formula  symmetry  functional  result  measured
HfSnN2  R3m, no. 160  r²SCAN  mass per unit volume 8.38 g cm⁻³; decomposition energy ΔEd (compound minus competing phases) 316 meV atom⁻¹; cohesive energy per atom 5.58 eV/atom  -
CsNa2  Imma, no. 74  r²SCAN  mass per unit volume 1.61 g cm⁻³; cohesive energy per atom 0.92 eV/atom; density of states at the Fermi energy 0.547 per eV per atom  -
Li4(OH)3Cl  P21/m, no. 11  r²SCAN  mass per unit volume 1.57 g cm⁻³; decomposition energy ΔEd (compound minus competing phases) -8 meV atom⁻¹; cohesive energy per atom 3.83 eV/atom  -
Ruddlesden-Popper K3Zn2F7  -  r²SCAN  mass per unit volume 3.66 g cm⁻³; decomposition energy ΔEd (compound minus competing phases) -1 meV atom⁻¹; cohesive energy per atom 3.83 eV/atom  -
LaGeB  I41md  r²SCAN  mass per unit volume 6.59 g cm⁻³; decomposition energy ΔEd (compound minus competing phases) 361 meV atom⁻¹; cohesive energy per atom 5.10 eV/atom; density of states at the Fermi energy 0.14 per eV per atom  -
CsTaMoO6  Cc, no. 9  r²SCAN  mass per unit volume 5.91 g cm⁻³; decomposition energy ΔEd (compound minus competing phases) -33 meV atom⁻¹; cohesive energy per atom 6.09 eV/atom  -
BaTiO3  P4bm  r²SCAN  mass per unit volume 5.96 g cm⁻³; cohesive energy per atom 6.46 eV/atom  BaTiO3 (tetragonal, P4mm): density 5.9988 g/cm³ (single crystal, 298 K)
Ru3Rh3Sn2B  P-62m, no. 189  GGA-PBE  mass per unit volume 10.82 g cm⁻³; decomposition energy ΔEd (compound minus competing phases) 262 meV atom⁻¹; cohesive energy per atom 5.63 eV/atom; density of states at the Fermi energy 0.92 per eV per atom  -
DyNbN2  P63/mmc, no. 194  r²SCAN  mass per unit volume 9.67 g cm⁻³; decomposition energy ΔEd (compound minus competing phases) -14 meV atom⁻¹; density of states at the Fermi energy 0.00 per eV per atom  -
Ru2VGa  Fm-3m, no. 225  r²SCAN  mass per unit volume 10.06 g cm⁻³; decomposition energy ΔEd (compound minus competing phases) -145 meV atom⁻¹; cohesive energy per atom 5.58 eV/atom; density of states at the Fermi energy 0.13 per eV per atom  -
B20 RhGe  P213  r²SCAN  mass per unit volume 9.87 g cm⁻³; decomposition energy ΔEd (compound minus competing phases) 66 meV atom⁻¹; cohesive energy per atom 5.15 eV/atom; density of states at the Fermi energy 0.15 per eV per atom  RhGe (Pnma): density 9.7 g/cm³ (calculated from X-ray cell)
LuOI  Pmmn, no. 59  r²SCAN+D4  mass per unit volume 6.83 g cm⁻³; decomposition energy ΔEd (compound minus competing phases) 47 meV atom⁻¹  -